Computed values

Crystal, Case, Theory, Remark, Result
bare wurtzite ZnO(10-10), "reaction H2O → OH* + H* (dissociative adsorption), calculated in a cell of 1.34 square nanometers", rev-vdW-DF2//r2SCAN+rVV10, r2SCAN+rVV10 missed its lab check on barriers; a higher saddle may lie on the way; a lower path may exist, ΔE‡ relative to the adsorbed reactants 0.57 eV; saddle-point energy relative to the reactant asymptote -0.58 eV; E_a (reverse) 0.57 eV
"loss of one H atom from adsorbed H2O to the Ir(111) surface, leaving OH* and H*, at a CO precoverage of 7.8 per nm²", 1.03 nm² of surface per periodic cell, optB88-vdW//rev-vdW-DF2, "the same calculation in rev-vdW-DF2 missed its lab check on clean surfaces' barriers; the layer rearranges into a higher form than its reference, and a lower one may exist; it binds differently on the clean surface", ΔE_TS relative to the clean surface (gas-phase reference for both) 0.32 eV